Simulation summary

PBEsol run on ordered NaBr0.25I0.75 (Pm-3m), neutral Br vacancy (V_Br), 32-atom supercell, elemental reference states finished: defect formation energy = 4.03 eV
MACE-MPA-0 (machine-learned potential) run on Sr4PdZn3 (Pmm2), neutral Zn vacancy (V_Zn) (site 1 of 3), 32-atom supercell, elemental reference states finished: defect formation energy = 0.72 eV